Computed values

Ga2CdI6 in No. 146; r2SCAN+rVV10; average QTAIM charge of Cd 0.90 e; average QTAIM charge of Ga 0.74 e; average QTAIM charge of I -0.40 e